crystal; space group; theory; result
DyIBr2; C2/m, no. 12; r2SCAN+rVV10; "mean Bader basin volume (Dy) 16.2 Å³; mean Bader basin volume (I) 51.0 Å³; mean Bader basin volume (Br) 39.9 Å³"
Sc3Au2Al3; P-62m; DFT-r2SCAN; "mean Bader charge (Sc) 1.57 e; mean Bader charge (Au) -2.17 e; mean Bader charge (Al) -0.12 e"
HSeF; P1, no. 1; r2SCAN+rVV10; "absorption of a small sphere in water (400 to 700 nm) 10 μm²/μm³; absorption of a small sphere in water (700 to 1350 nm) 2.6 μm²/μm³"
BiCo13La6; I4/mcm, no. 140; DFT-r2SCAN; "mean Bader charge (La) 1.05 e; mean Bader charge (Co) -0.34 e; mean Bader charge (Bi) -1.80 e"
Mn23Th6; Fm-3m, no. 225; DFT-r2SCAN; magnetic moment 1.02 μB/atom
SnCoSe3; P2_1/m, no. 11; r2SCAN+rVV10; formation energy -0.32 eV/atom
La2Cu2AsO2S; P4mm; DFT-r2SCAN; "interband ε2 (3 eV) 2.0; interband ε2 (5 eV) 4.1"
C32H16GeI4N8; P-1, no. 2; r2SCAN+rVV10; formation energy 0.04 eV/atom
AlHf4AsN2; P-6m2, no. 187; DFT-r2SCAN; "reflectance (450 nm) 56 %; reflectance (550 nm) 52 %; reflectance (633 nm) 51 %; reflectance (650 nm) 52 %"
PdCa4O6; R-3c, no. 167; DFT-HSE06; calculated band gap 3.59 eV
YAg2F5; Pnma; DFT-r2SCAN; distance to the next valence band 0.00 eV
UMgTl2Se4; P2/m, no. 10; r2SCAN+rVV10; sizes of spin moments (with spin-orbit coupling, U) 1.87 μB